{"formula": "polar o-phase HfO2 (Pca2_1) doped with Mg on 3.12% of cation sites, with 1.56% of the O sites vacant for charge compensation and a further 1.56% vacant uncompensated", "case": "zero stress, single Hf31MgO62 SQS, homogeneous polarization switching via Pbcm, O ions crossing the cation planes", "xc": "r2SCAN+rVV10", "volume per cation at the transition state [Å3]": 32.22, "calculated electronic band gap (at the transition state) [eV]": 1.82}
{"formula": "ZrO2 (polar orthorhombic, No. 29) doped with V on 3.12% of cation sites and N on 1.56% of anion sites", "case": "σ = 0, Zr31VO63N SQS (one configuration), homogeneous P reversal through P4_2/nmc", "xc": "r2SCAN+rVV10", "volume per cation at the transition state [Å3]": 33.97, "calculated electronic band gap (at the transition state) [eV]": 2.45}
{"formula": "Hf0.5Zr0.5O2:Ga (Pca2₁, 12.5% cation-site substitution, 3.12% of O sites vacant for charge balance)", "case": "in-plane cell vectors of the polar phase's (111) plane scaled by -2% biaxial strain, own orientation of lowest energy, one special quasi-random Hf14Zr14Ga4O62 cell", "xc": "r2SCAN+rVV10", "remark": "the best-oriented polar phase is strongly distorted", "cell volume divided by the number of cation sites [Å3]": 32.80, "σ∥ (mean in-plane stress, tensile positive) [GPa]": -5.5}
{"formula": "polar orthorhombic (Pca21) HfO2 with Ba on 6.25% of the cation sites and compensating vacancies on 3.12% of the O sites", "case": "(111) film at +2% biaxial strain, one quasi-random Hf30Ba2O62 cell, lowest unconstrained path found for polarization reversal in 32 formula units", "xc": "r2SCAN+rVV10", "volume per cation at the transition state [Å3]": 34.37, "calculated electronic band gap (at the transition state) [eV]": 4.41}
{"formula": "polar orthorhombic (Pca21) ZrO2 with Ba on 3.12% of the cation sites and W on 3.12% of the cation sites", "case": "stress-free, one quasi-random Zr30BaWO64 cell, uniform polarization reversal with the polar and spacer layers swapping roles", "xc": "r2SCAN+rVV10", "volume per cation at the transition state [Å3]": 34.65, "calculated electronic band gap (at the transition state) [eV]": 3.13}
{"formula": "wurtzite Zn0.67Mg0.33O with Al on 4.17% of the cation sites and compensating vacancies on 2.08% of the cation sites", "case": "stress-free, one quasi-random Zn29Mg16Al2O48 cell, lowest unconstrained path found for polarization reversal in 48 formula units", "xc": "r2SCAN+rVV10", "volume per cation at the transition state [Å3]": 22.39, "(c/a)_TS": 1.355, "calculated electronic band gap (at the transition state) [eV]": 2.07}
{"formula": "ZrO2 in the tetragonal P42/nmc phase with 6.25% tin substitution on the cation sublattice", "case": "in-plane cell vectors of the polar phase's (001) plane scaled by -2% biaxial strain, own orientation of lowest energy, one special quasi-random Zr30Sn2O64 cell", "xc": "r2SCAN+rVV10", "cell volume divided by the number of cation sites [Å3]": 33.56, "σ∥ (mean in-plane stress, tensile positive) [GPa]": -2.4}
{"formula": "Hf0.5Zr0.5O2:Ba (Pca2₁, 3.12% cation-site substitution, 1.56% of O sites vacant for charge balance)", "case": "in-plane cell vectors of the polar phase's (111) plane scaled by +1% biaxial strain, own orientation of lowest energy, one special quasi-random Zr16Hf15BaO63 cell", "xc": "r2SCAN+rVV10", "cell volume divided by the number of cation sites [Å3]": 34.21, "σ∥ (mean in-plane stress, tensile positive) [GPa]": 3.3}